First-principles data

TiNiCu4Al2 (space group No. 47), (010) biaxial strain, ε∥ = +2%, ε⊥ = 0 by HSE06 -> DOS near EF (about ±0.2 eV) 0.416 states/eV per atom
BaLuP2O8 (space group No. 164), at p = 8 GPa by HSE06 -> calculated bandgap 0.00 eV
HfFe4Pd (space group No. 216) by r2SCAN -> DOS near EF (about ±0.2 eV) 0.741 states/eV per atom, spin polarisation near the Fermi level -66.58 %, shear modulus (VRH average) 82.40 GPa, modulus of elasticity (Hill average) 211.6 GPa, elastic stiffness coefficient c11 258.9 GPa, elastic stiffness coefficient c12 115.7 GPa
CaLaNi4As4 (space group P4/mmm) by HSE06 (remark: without LO-TO splitting) -> highest-frequency Γ mode without LO–TO splitting 242 cm⁻¹
Pt4Rh2NiAl7 (space group No. 12) by PET-OMat-S (machine-learned potential) -> lowest Γ-point phonon frequency excluding acoustic modes (imaginary reported as negative) 64.89 cm⁻¹
Sc5GaTe4 (space group No. 87) by PET-OMat-S (machine-learned potential) -> lowest Γ-point phonon frequency excluding acoustic modes (imaginary reported as negative) 52.65 cm⁻¹
CSe2 (space group No. 136), at p = 4 GPa by HSE06+D3 -> effective mass of electrons 0.57 m₀
CaLiBi (space group No. 129) by HSE06 -> calculated bandgap 1.35 eV
CoNi2Ag3Al6 (space group No. 6) by PBEsol -> DOS near EF (about ±0.4 eV) 0.323 states/eV per atom, spin polarisation near the Fermi level -4.04 %, maximum atom-resolved spin moment 0.305 μB
Hf3Zr6Ti3Fe2Se4 (space group P31m), at 3 GPa by HSE12+SOC -> calculated bandgap 0.00 eV
FeAuSb4 (space group P2/m), +1.5% biaxial strain in the (001) plane by v2-sregTM -> DOS near EF (about ±0.2 eV) 0.519 states/eV per atom
Cd4Te3S (space group No. 221) by SCAN -> V/N 26.0 Å^3/atom
Hf3SiO (space group No. 63), sheared by +4.5% between the [100] and [010] axes by PBEsol -> calculated bandgap 0.00 eV
Ca4MgCdP2As2 (space group No. 8), (001) biaxial strain, ε∥ = +1%, ε⊥ = 0 by SCAN -> calculated bandgap 1.67 eV
Ta3ZrW2C3 (space group No. 156) by PBEsol -> V/N 13.5 Å^3/atom
MgLaIrGe2 (space group No. 119), +2.4% axial strain in the [001] direction by r2SCAN -> unit-cell edge length a 4.173 Å, unit cell dimension c 11.41 Å, mass density 8.372 g/cm³, average nearest-neighbor distance ⟨dNN⟩ 2.719 Å, shortest Ge–neighbor distance in the first coordination shell 2.590 Å, longest Ge–X distance (X = first-shell neighbor) 2.633 Å
IrAgNi2Al4 (space group No. 166) by r2SCAN -> bulk elastic modulus 171 GPa
L21 MnIr2Ga by MS-PBEl -> DOS near EF (about ±0.2 eV) 0.608 states/eV per atom, mean Fermi velocity ⟨vF⟩ 3.016 10⁵ m/s, spin polarisation near the Fermi level 92.47 %, maximum atom-resolved spin moment 3.562 μB
PdSi3 (space group No. 59) by PBEsol -> formation energy -0.08 eV/atom
Nb8Co4SnSb3 (space group Cm), -1.2% biaxial strain in the (100) plane by BEEF-vdW -> DOS near EF (about ±0.4 eV) 0.871 states/eV per atom
Ni2AgCu5 (space group Pmm2), -1% uniaxial strain along [100] by LDA -> DOS near EF (about ±0.2 eV) 0.498 states/eV per atom
AgRbK2Cl4 (space group No. 10) by r2SCAN -> calculated bandgap 3.44 eV
W3Pb (space group No. 223), at the lattice parameters of W3Ge by r2SCAN -> Poisson's ratio from the Hill-averaged bulk and shear moduli 0.340, isotropic aggregate VP 5.428 km s⁻¹, vt (polycrystal) 2.676 km s⁻¹, θD from the mean sound velocity 360.0 K
CsErTe2 (space group No. 166) by PBEsol -> formation energy -1.28 eV/atom